Calculated properties

Crystal; Space group; System; Method; Remark; Result
Zr2N; Pnnm; -; GGA-PBEsol; -; energy of formation -1.38 eV/atom
SrBi2O4; R-3m, #166; +1.5% uniaxial strain parallel to [11-20]; PBEsol+D3(BJ); -; theoretical band gap 2.19 eV
Au3Ga2B; Pmm2, #25; lattice parameters set to Ir3Ga2B values; HISS+SOC; -; theoretical band gap 0.00 eV
Li2ScGaTe4; I-4; -; GGA-PBEsol; -; "lowest optical phonon at the zone centre (negative if imaginary) 36.55 cm⁻¹; mean electronic relative permittivity 6.879; long-wavelength refractive index (mean over directions) 2.623"
RbScC2S5O; P1, #1; -; GGA-PBEsol; -; volume 21.7 Å³/atom
La2MnO2; I4/mmm; -; GGA-PBEsol; not the ground state; bulk modulus 51 GPa
Cs2KRuH6; Fm-3m, #225; -; MACE-MPA-0 (machine-learned potential); -; "shear modulus (Hill average) 11.49 GPa; Young's modulus (Hill average) 30.08 GPa; elastic constant C11 42.44 GPa; elastic constant C12 18.26 GPa; elastic constant C44 11.10 GPa; Poisson's ratio (Hill average) 0.309"
AgCuHfSe3; Cmcm, #63; lattice parameters set to InCuHfSe3 values; DFT-LDA; -; density of states within about 0.4 eV of the Fermi level 0.103 states/eV per atom